Simulation summary

r2SCAN run on SrCaPd2Sn4 in Amm2, (001) surface plane, terminated by Ca over 2 Sn finished: work function = 3.04 eV
r2SCAN run on La3Sn7 in Cmmm, (001) surface plane, terminated by 2 Sn (out of 5 Sn) over La3Sn2 finished: work function = 3.90 eV
r2SCAN run on Sr21In8Pb7 in Fm-3m, (111) surface plane, terminated by In over 3 Sr finished: work function = 3.18 eV
r2SCAN run on KTi5Se8 in C2/m, (20-1) surface plane, terminated by half a layer of K over Se finished: work function = 3.38 eV
r2SCAN run on Ba2TaO4 in I4/mmm, (103) surface plane, terminated by O over Ba finished: work function = 2.76 eV
r2SCAN run on YZnSn in P6_3/mmc, (0001) surface plane, terminated by half a layer of Y over Sn finished: work function = 2.16 eV
r2SCAN run on La2Ni3Ru in R-3m, (10-11) surface plane, terminated by Ni over La finished: work function = 3.07 eV
r2SCAN run on Mn2Ni4GaAl in P4/mmm, (001) surface plane, terminated by MnGa over 2 Ni finished: work function = 4.06 eV
r2SCAN run on PrRe4Si2 in Cmmm, (010) surface plane, terminated by half a layer of Pr over Si finished: work function = 2.15 eV
r2SCAN run on ZrFe4P2 in P4_2/mnm, (100) surface plane, terminated by P over Fe finished: work function = 4.45 eV
r2SCAN run on Mg5Zn in P4/mmm, (001) surface, ending in Mg over Zn finished: work function = 3.50 eV
r2SCAN run on ZrFe6P4 in P-6m2, (20-21) surface plane, terminated by P over 2 P finished: work function = 4.52 eV
r2SCAN run on WMo3 in Immm, (001) surface plane, terminated by WMo over 2 Mo finished: work function = 4.72 eV
r2SCAN run on Heusler Co2TiAl, (111) surface plane, terminated by Co over Al finished: work function = 3.81 eV
r2SCAN run on MoNiP8 in P-31c, (10-11) surface plane, terminated by 2 P over P finished: work function = 4.64 eV
r2SCAN run on SrPdCuAl in R3m, (0001) surface plane, terminated by Sr over Pd finished: work function = 3.04 eV
r2SCAN run on Sc5As2Se in Pnma, (011) surface, ending in As over Sc finished: work function = 3.46 eV
r2SCAN run on Cr3IrN in Pm-3m, (110) surface plane, terminated by half a layer of Cr over CrIrN finished: work function = 3.86 eV
r2SCAN run on CsCl-type MnZn, (110) surface plane, terminated by MnZn over MnZn finished: work function = 4.57 eV
r2SCAN run on B2 SmTl, (111) surface plane, terminated by Tl over Sm finished: work function = 3.97 eV
r2SCAN+rVV10 run on tantalum trisulfide in C2/m, (20-1) surface plane, terminated by 2 S over Ta, S, S, S and S finished: work function = 4.37 eV
r2SCAN run on Co2Si-type distrontium germanide, (101) surface plane, terminated by SrGe over Sr finished: work function = 2.67 eV
r2SCAN run on Na2In in C222_1, (010) surface plane, terminated by 2 Na over 2 In finished: work function = 2.48 eV
r2SCAN+rVV10 run on Ga4BiAs3 in Amm2, (011) surface plane, terminated by Ga over Ga and 2 As finished: work function = 3.51 eV
r2SCAN run on Nb2RuPtSn2 in I-42d, (001) surface plane, terminated by RuPt over Nb2Sn2 finished: work function = 4.06 eV
r2SCAN run on Sc6Zn5Sn in Cmmm, (010) surface, ending in Zn over Sc2Zn finished: work function = 3.90 eV
r2SCAN run on HoIr2Si2 in P4/nmm, (001) surface plane, terminated by half a layer of Ho over Si finished: work function = 2.61 eV
r2SCAN run on Ir3Sn7 in Im-3m, (211) surface plane, terminated by 2 Sn over Ir3Sn3 finished: work function = 4.43 eV
r2SCAN run on rock-salt vanadium nitride in Fm-3m, (311) surface plane, terminated by half a layer of N over V finished: work function = 4.30 eV [observed: VN (Fm-3m): work function 3.56 eV]
r2SCAN run on monoclinic barium iridate in C2/m, (20-1) surface plane, terminated by Ir (out of IrO2) over BaO finished: work function = 3.31 eV
r2SCAN run on EuAuIn2 in Cmcm, (001) surface plane, terminated by half a layer of In over In finished: work function = 4.24 eV
r2SCAN run on LaNiPdSi2 in I-4m2, (001) surface, ending in Si over NiPd finished: work function = 4.76 eV